Simulation summary

Task: estimate the r2SCAN meta-GGA result for Ag2HgSnSTe3 (space group Cm).
Answer: lowest optical phonon at the zone centre (negative if imaginary) 19.73 cm⁻¹

Q: What does r2SCAN meta-GGA give for Ra₂MgSeO₆ (space group Fm-3m, #225)?
A: The lowest optical phonon at the zone centre (negative if imaginary) is 111.2 cm⁻¹.

Task: estimate the PET-OMAD-S (machine-learned potential) result for ordered Mg₀.₅Cd₀.₅S₀.₂₅Te₀.₇₅ (space group Cm, #8).
Answer: lowest optical phonon at the zone centre (negative if imaginary) 30.48 cm⁻¹

Task: estimate the HSE06 hybrid DFT result for SrNiCuZn (space group R3m).
Answer: lowest optical phonon at the zone centre (negative if imaginary) 66.47 cm⁻¹

Q: What does rVV10 give for ordered HfS₀.₅SeTe₀.₅ (space group P3m1, #156)?
A: The lowest optical phonon at the zone centre (negative if imaginary) is 20.81 cm⁻¹.

Task: estimate the DFT-LDA result for BiTeH (space group P-1, #2).
Answer: lowest optical phonon at the zone centre (negative if imaginary) 17.95 cm⁻¹

Q: What does MACE-MPA-0+D3(BJ) (machine-learned potential) give for LuH₂I (space group R-3m, #166)?
A: The lowest optical phonon at the zone centre (negative if imaginary) is 39.40 cm⁻¹.

Task: estimate the r²SCAN+D3(BJ) result for IBrCl₂ (space group P-1, #2) (under 2 GPa).
Answer: lowest optical phonon at the zone centre (negative if imaginary) 53.73 cm⁻¹

Task: estimate the HISS result for WZnAl₂ (space group I-4m2, #119) (under 5 GPa).
Answer: lowest optical phonon at the zone centre (negative if imaginary) 154.6 cm⁻¹

Q: What does DFT (PBEsol) give for Ag₃Ga (space group Pm-3m, #221) (-1.6% biaxial strain parallel to (111))?
A: The lowest optical phonon at the zone centre (negative if imaginary) is 89.12 cm⁻¹.

Q: What does PET-OMat-S (machine-learned potential) give for Ti3RePd2 (space group P4/mmm) (on the lattice of Ti3ReNi2)?
A: The lowest optical phonon at the zone centre (negative if imaginary) is 108.8 cm⁻¹.

Task: estimate the DFT (PBEsol) result for ordered NaZnP₀.₅As₀.₅ (space group P-6m2, #187).
Answer: lowest optical phonon at the zone centre (negative if imaginary) 52.84 cm⁻¹